Computed values

Pt4GeSi (P4/mmm), As substituting for Ge, 1 in 4 / r2SCAN+SOC / density of states within about 0.4 eV of the Fermi level 0.270 states/eV per atom
YbPt2 (Fd-3m), neutral Pt vacancy, 24-atom cell / v2-sregTM (remark: doubtful) / density of states within about 0.4 eV of the Fermi level 0.585 states/eV per atom
Sc4IrZn3 (P4/mmm), neutral Zn vacancy (site 1 of 3), 32-atom cell / r2SCAN+rVV10+SOC / density of states within about 0.4 eV of the Fermi level 0.588 states/eV per atom
Hf3PdNiSi3 (Amm2), neutral V_Hf (next to 6 Hf, 4 Ni and 5 Si), 48-atom supercell / HSE12 / density of states within about 0.4 eV of the Fermi level 0.278 states/eV per atom